DFT results

Crystal, Symmetry, Functional, Remark, Piezoelectric modulus e31 [C m⁻²], Piezoelectric modulus e32 [C m⁻²], Piezoelectric modulus e33 [C m⁻²], Piezoelectric modulus e35 [C m⁻²]
Mg7Al22O40, Cm, r2SCAN, signs depend on the cell's orientation, -0.02, -0.04, 0.06, -0.03